DFT results

formula	case	functional	remark	N↑ − N↓ in the atom's Voronoi cell [electrons]
low quartz (silica)	Hf_{Si}-Vac_{O} pair, charge -1, spin 1/2, about C1 symmetry, nucleus: Hf with 3 O at 1.96 to 1.97 Å and 1 Si at 2.62 Å, part of the defect and with the most spin	DD-PBE0 on HSE06 geometries	a lower, rearranged state exists	0.558
4H-silicon carbide	Al_{Si}-Vac_{C} pair, 4H polytype, charge 0, spin 1/2, on the hexagonal site of C and the quasi-cubic site of Si, about Cs symmetry, nucleus: Si with 3 C at 1.87 to 1.90 Å, 3.22 Å from the atom with the most spin, mean of 2 alike	PBEsol on HSE06 geometries	-	0.095